Computed values

## Au5Ag2Cu (space group I4/mmm), (100) surface, 8.0 Å film
HISS results
near-Fermi-level density of states (DOS, window half-width ≈ 0.2 eV): 0.238 states/eV per atom

## W2MoGe2Si4 (space group I4mm), neutral V_Mo center, 36-atom cell
r2SCAN+SOC results
near-Fermi-level density of states (DOS, window half-width ≈ 0.4 eV): 0.180 states/eV per atom

## MgZn2HgSe2Te2 (space group Pm)
PBEsol results
compression modulus: 48 GPa

## Ga6TeSe2S3 (space group P3m1)
r2SCAN+rVV10 results
E_f: -0.7 eV/atom

## YRh2Zn2 (space group P4/mbm)
PBEsol results
mean atomic volume: 16 A^3/atom

## KH3Cu2S2O10 (space group C2/m), neutral Cu interstitial, 36-atom cell, from the pure elements
r²SCAN results
E_f: 1.6 eV

## Cs2PtHgBr6 (space group I4/mmm), neutral Br vacancy (next to 1 Pt), 30-atom cell, from the pure elements
PBEsol results
E_f: 1.8 eV

## Ni2Pd2Cu (space group Cmcm)
LDA results
remark: doubtful: it includes the strain energy of another functional's geometry
Pd4Cu–Ni4Cu mixing energy (I4/mmm endmembers as reference): 54.39 meV per atom

## SrAl2H2 (space group P-3m1), (11-20) facet, 13.5 Å film
HSE06 results
work function φ: 3.8 eV

## ordered Mg0.2Zn0.8Se (space group I-4), (100) facet, 13.5 Å film
HSE06 results
electron affinity χ: 4.2 eV

## NbSe2 (niobium diselenide) (space group P63/mmc), As_Nb center (site 1 of 2), 1 in 12
PBEsol results
remark: doubtful: it includes the strain energy of another functional's geometry
substitution energy E_sub: 3.4 eV

## K6ZnCdH10 (space group I-42m)
r2SCAN+D3(BJ) results
electron effective mass m*: 0.60 m_e

## Pd3Cu3Sn2 (space group Pmmm)
HISS results
near-Fermi-level density of states (DOS, window half-width ≈ 0.4 eV): 0.300 states/eV per atom

## ordered Ta2W0.5Mo0.5, thin film exposing the (110) face, about 9 Å thick, with Cr for the outermost W
r²SCAN results
magnetization M: 0.1 μB/atom

## NbMo3 (space group Fm-3m), (110) facet, 11.2 Å film
PBEsol results
remark: doubtful
near-Fermi-level density of states (DOS, window half-width ≈ 0.2 eV): 0.765 states/eV per atom

## Sr2La4Sn3O2 (space group I4/mmm)
MACE-MPA-0 (machine-learned potential) results
mean atomic volume: 30 A^3/atom

## Nb3SBr7 (space group P3m1)
TASK results
computed minimum direct band gap: 1.200 eV

## LaCoGe (space group P4/nmm), neutral Ge_i center, 24-atom cell, from the pure elements
PBEsol results
E_f: 1.8 eV

## ThSi2-type yttrium disilicide (space group I41/amd)
HSE06 results
near-Fermi-level density of states (DOS, window half-width ≈ 0.4 eV): 0.357 states/eV per atom

## Nb2Ni (space group P4/nmm)
PBEsol results
compression modulus: 196 GPa

## CrRu2 (space group Pnma), (100) facet, 7.7 Å film
TM results
near-Fermi-level density of states (DOS, window half-width ≈ 0.2 eV): 1.144 states/eV per atom

## Cu4ZrS4 (space group I-42m), (001) surface, 5.3 Å film
MS0 results
ionization energy: 5.3 eV

## Pd4Au4Ag, thin film exposing the (100) face, about 8 Å thick (on the ordered crystal's own axes)
LDA results
work function φ: 5.5 eV

## NbCu2 (space group I4/mmm), (100) surface, 6.8 Å film
r²SCAN results
work function φ: 4.3 eV